Calculations on β-MoSi2 (P6222) with HSE yield a median photon energy hν for optical transitions of 3.968 eV.

With N12-SX, we obtain for monoclinic MgBeGe₂P₄ (#5) a median photon energy hν for optical transitions of 5.425 eV.

With TASK, we obtain for monoclinic NaSbSe₂ (#12) a median photon energy hν for optical transitions of 4.134 eV.

With r²SCAN, we obtain for alpha-BeO a median photon energy hν for optical transitions of 15.29 eV.

With HSE, we obtain for monoclinic BeAg₂SiTe₂Se₂ (#5) a median photon energy hν for optical transitions of 5.585 eV and a ΔE_mix vs. I4̄ BeAg₂SiTe₄ and I4̄ BeAg₂SiSe₄ of 14 meV/atom.

With rSCAN, we obtain for monoclinic Hg₂Be₃Se₃Te₂ (#8) a median photon energy hν for optical transitions of 4.788 eV.

Calculations on CuAg3N4C4O4 (P-1) with rev-vdW-DF2 yield a median photon energy hν for optical transitions of 4.966 eV.

Calculations on monoclinic KNaCdSnS₄ (#5) with TASK yield a median photon energy hν for optical transitions of 7.644 eV.

Calculations on NaSbSeS (P2/m) with TASK yield a median photon energy hν for optical transitions of 4.435 eV.

With HSE, we obtain for Cs2Na4CuAgO4 (Cmmm) a median photon energy hν for optical transitions of 7.359 eV and a ΔE_mix vs. I4/mmm CsNa₂CuO₂ and I4/mmm CsNa₂AgO₂ of 2.910 meV/atom.

Calculations on AlGa5N5P (P1) with B1WC yield a median photon energy hν for optical transitions of 7.789 eV.

Calculations on SrLaCuS3 (Cmcm) with HSE yield a median photon energy hν for optical transitions of 6.899 eV.

With HSE, we obtain for Zn3HgV4O14 (C2) a median photon energy hν for optical transitions of 7.267 eV.

Calculations on monoclinic Al₄TeSeS₂ (#8) with HSE06+D3(BJ) yield a median photon energy hν for optical transitions of 6.034 eV.

With GGA-PBEsol, we obtain for a neutral missing oxygen atom in tetragonal Na₂TlNbO₄ (#121) (supercell of 32 atoms) a median photon energy hν for optical transitions of 5.852 eV.

With GGA-PBEsol, we obtain for Ca3V2O8 (R-3m) a median photon energy hν for optical transitions of 7.047 eV.

Calculations on monoclinic Sn₄Hg₂Se₂STe₃ (#6) with SCAN+rVV10 yield a median photon energy hν for optical transitions of 2.063 eV.

Calculations on pyrochlore Lu₂Ti₂O₇ with DD-r2SCANH yield a median photon energy hν for optical transitions of 9.114 eV.

With HSE, we obtain for trigonal BaTiP₂O₈ (#147) a median photon energy hν for optical transitions of 11.86 eV.

Calculations on a neutral O vacancy (next to 1 Bi and 1 Sc) in ScBiO3 (P-1) (30-atom cell) with GGA-PBEsol yield a median photon energy hν for optical transitions of 5.119 eV.

Calculations on Li4CaBi2 (C2/m) with r²SCAN yield a median photon energy hν for optical transitions of 3.529 eV.

Calculations on monoclinic Sn₄MgZnO₆ (#6) with HSE yield a median photon energy hν for optical transitions of 4.990 eV and a ΔE_mix vs. Pmn21 Sn₂ZnO₃ and Pmn21 Sn₂MgO₃ of 0.815 meV/atom.

Calculations on zinc-blende ScN (#216) with DD-RSH-CAM yield a median photon energy hν for optical transitions of 7.516 eV.

With HSE, we obtain for rhombohedral ZnSnO₃ (#167) a median photon energy hν for optical transitions of 10.75 eV.